DD-PBE0 predicts that N on O's site in amorphous InGaZnO4 (at an O site originally bonded to Ga at 1.93 Å, Zn at 1.95 Å, Ga at 1.97 Å) (remark: a learned potential made the glass; not checked against measurements, and a related check on crystals missed; a single hole may be bound too weakly; one site in one model; includes a lasting rearrangement of the glass) has an effective correlation energy U of 0.67 eV.
DD-PBE0 gives N on O's site in amorphous In-Ga-Zn oxide (In:Ga:Zn = 2:1:1) (at an O site originally bonded to Ga at 1.86 Å, Ga at 1.90 Å, In at 2.05 Å) (remark: a learned potential made the glass; not checked against measurements, and a related check on crystals missed; a single hole may be bound too weakly; one site in one model) an effective correlation energy U of 0.95 eV.
hybrid DFT (HSE06) gives N on O's site in amorphous Ga2O3 (at an O site originally bonded to Ga at 1.86 Å, Ga at 1.89 Å, Ga at 1.96 Å) (remark: a learned potential made the glass; not checked against measurements, and a related check on crystals missed; a single hole may be bound too weakly; one site in one model) an effective correlation energy U of 0.37 eV.
HSE06 (relaxed in HSE06) predicts that a substitutional nitrogen impurity (N_O) in an amorphous oxide of In and Ga in the atomic ratio 1:2 (O site originally coordinated by Ga (1.78 Å) and two In (2.05 and 2.12 Å)) (remark: a learned potential made the glass; not checked against measurements, and a related check on crystals missed; one site in one model; includes a lasting rearrangement of the glass) has an effective correlation energy U of 1.61 eV.
hybrid DFT (HSE06) gives an O vacancy near the interface of HfO2 on Si(001) (1.0 Å into the amorphous HfO2 from interface 2, the lower (001) face of Si against HfO2, at a site bonded to 1 Hf + 1 Si) (remark: one site in one model; a lower structure may be missing; this method missed its lab check) an effective correlation energy U (charge +1) of 0.06 eV.
HSE06 (relaxed in HSE06) predicts that interstitial O in amorphous In-Ga-O with an In/Ga atomic ratio of 2/1 (peroxo site, q = 0 geometry: d(O–Ga) = 1.98 Å, d(O–In) = 2.26 Å, d(O′–In) = 2.22 and 2.24 Å) (remark: a learned potential made the glass; not checked against measurements, and a related check on crystals missed; one site in one model) has an effective correlation energy U of -0.86 eV.
HISS gives O vacancy close to the Si(110)/SiO2 interface (at a depth of 4.7 Å in amorphous SiO2 from interface 2, 2-fold coordinated by Si) (remark: one site in one model; the same calculation in HSE06 missed its lab check) an effective correlation energy U (charge +1) of -3.09 eV.
DFT (r2SCAN) gives near-interface V_O, SiO2 on Si-strained Si0.75Ge0.25(110) (at a depth of 5.5 Å in amorphous SiO2 from interface 2, 2-fold coordinated by Si) (remark: one site in one model; not converged with the cell's size; the same calculation in HSE06 missed its lab check) an effective correlation energy U (charge +1) of -1.14 eV.
DD-PBE0 gives N on O's site in amorphous In-Zn oxide (In:Zn = 1:2) (at an O site originally bonded to Zn at 1.96 Å, In at 2.22 Å, In at 2.23 Å, In at 2.26 Å) (remark: a learned potential made the glass; not checked against measurements, and a related check on crystals missed; a single hole may be bound too weakly; one site in one model) an effective correlation energy U of -0.02 eV.
hybrid DFT (HSE06) gives Si on C's site near the interface of SiO2 on the polar faces of 4H-SiC (0.4 Å into the 4H-SiC from interface 2, the C face, (000-1), of 4H-SiC against SiO2, at a site bonded to 4 Si) (remark: one site in one model; includes a wider rearrangement of the stack; this method missed its lab check) an effective correlation energy U (charge +1) of 1.43 eV.
HISS gives interstitial O in amorphous Ga-Zn-O with an Ga/Zn atomic ratio of 5/1 (at a site where it rests at charge 0 as a peroxide ion, with O bonded to Ga at 1.82 Å, and O bonded to Zn at 1.92 Å, Ga at 1.92 Å) (remark: a learned potential made the glass; not checked against measurements, and a related check on crystals missed; a single hole may be bound too weakly; one site in one model) an effective correlation energy U of -0.67 eV.
DFT (r2SCAN) predicts that interstitial O in amorphous In-Zn-O with an In/Zn atomic ratio of 1/3 (at a site where it rests at charge 0 as a peroxide ion, with O bonded to Zn at 1.98 Å, In at 2.13 Å, and O bonded to Zn at 1.95 Å, Zn at 2.16 Å, Zn at 2.19 Å) (remark: a learned potential made the glass; not checked against measurements, and a related check on crystals missed; a single hole may be bound too weakly; one site in one model) has an effective correlation energy U of 0.25 eV.
hybrid DFT (HSE06) gives an O vacancy near the interface of amorphous Al2O3 on amorphous SiO2 (3.7 Å into the amorphous Al2O3 from interface 1, at a site bonded to 3 Al) (remark: one site in one model; includes a wider rearrangement of the stack; not converged with the cell's size; a lower structure may be missing; this method missed its lab check) an effective correlation energy U (charge +1) of -1.80 eV.
DFT (r2SCAN) gives oxygen vacancy (V_O) close to the interface between amorphous Al2O3 and amorphous In3GaZn2O8 (distance to interface 1 = 2.0 Å, in a-Al2O3, nearest neighbors 2 × Al, 1 × In) (remark: one site in one model; a nearby site is lower; a lower state of another sort isn't counted; includes a wider rearrangement of the stack; not converged with the cell's size; a lower structure may be missing; the same calculation in HSE06 missed its lab check) an effective correlation energy U (charge +1) of -0.78 eV.
TASK gives a near-interface H_i at the GaN(0001)/Al2O3 interface (a-Al2O3/GaN(000-1) (N face) interface 2, 4.6 Å into the a-Al2O3, 1 O bonded at q = +1, 1 Al bonded at q = -1) (remark: one site in one model; its depth differs with its charge; the same calculation in HSE06 missed its lab check) an effective correlation energy U (charge 0) of -3.72 eV.
DD-PBE0 predicts that molecular O2 trapped interstitially in an amorphous In/Ga/Zn oxide, In:Ga:Zn = 4:2:3 (mean over sites beside voids) (remark: a learned potential made the glass; not checked against measurements, and a related check on crystals missed) has an effective correlation energy U of 0.53 eV.
HISS gives oxygen vacancy (V_O) close to the interface between amorphous ZrO2 and amorphous Al2O3 (at a depth of 5.4 Å in amorphous ZrO2 from interface 1, 3-fold coordinated by Zr) (remark: one site in one model; a lower structure may be missing; the same calculation in HSE06 missed its lab check) an effective correlation energy U (charge +1) of -0.27 eV.
hybrid DFT (HSE06) gives interstitial O in amorphous In-Ga-O with an In/Ga atomic ratio of 1/1 (at a site where it rests at charge 0 as a peroxide ion, with O bonded to Ga at 1.96 Å, Ga at 2.01 Å, and O bonded to Ga at 1.89 Å) (remark: a learned potential made the glass; not checked against measurements, and a related check on crystals missed; a single hole may be bound too weakly; one site in one model) an effective correlation energy U of -0.56 eV.
HSE06 (relaxed in HSE06) gives interstitial O in amorphous Ga-Zn-O with an Ga/Zn atomic ratio of 2/1 (peroxo site, q = 0 geometry: d(O–Ga) = 1.90 Å, d(O–Zn) = 2.15 and 2.31 Å, d(O′–Zn) = 2.01 and 2.04 Å) (remark: a learned potential made the glass; not checked against measurements, and a related check on crystals missed; one site in one model) an effective correlation energy U of -0.18 eV.
HSE06 (relaxed in HSE06) gives interstitial O in amorphous In-Ga-O with an In/Ga atomic ratio of 1/5 (at a site where it rests at charge 0 as a peroxide ion, with O bonded to Ga at 1.88 Å, Ga at 1.96 Å, and O bonded to Ga at 1.87 Å) (remark: a learned potential made the glass; not checked against measurements, and a related check on crystals missed; one site in one model) an effective correlation energy U of -0.79 eV.
HISS gives a peroxide defect formed by hole self-trapping (charge state +2) in amorphous In-Ga-Zn-O (In:Ga:Zn = 1:3:2) (on atoms within a few Å of an O site at the top of the valence band, originally bonded to Zn at 1.93 Å, Zn at 2.07 Å, In at 2.09 Å, Zn at 2.14 Å) (remark: a learned potential made the glass; not checked against measurements, and a related check on crystals missed; a single hole may be bound too weakly; one site in one model) an effective correlation energy U of -0.93 eV.
HISS gives interstitial O in amorphous In-Ga-Zn-O with an In:Ga:Zn atomic ratio of 4:1:1 (site that forms a peroxide in charge state 0, with O–In bond lengths of 2.15 and 2.37 Å for one O and 2.15, 2.28 and 2.38 Å for the other) (remark: a learned potential made the glass; not checked against measurements, and a related check on crystals missed; a single hole may be bound too weakly; one site in one model) an effective correlation energy U of -1.11 eV.
hybrid DFT (HSE06) gives a substitutional nitrogen impurity (N_O) in an amorphous oxide of Ga and Zn in the atomic ratio 1:5 (parent site O, CN = 4: Ga (1.82 Å), Zn (1.96, 2.02, 2.38 Å)) (remark: a learned potential made the glass; not checked against measurements, and a related check on crystals missed; a single hole may be bound too weakly; one site in one model) an effective correlation energy U of 0.28 eV.
TASK gives O_i near the a-HfO2/a-In3GaZn2O8 interface (z = 2.8 Å into a-HfO2 (z = 0 at interface 1), bonding neighbors: q = +2, 3 Hf + 1 O, and q = -2, 3 Hf) (remark: one site in one model; the defect moves or rebonds away from this site; a charge may be bound only by the small cell; the same calculation in HSE06 missed its lab check) an effective correlation energy U (charge +1) of 0.16 eV and an effective correlation energy U (charge 0) of 1.67 eV.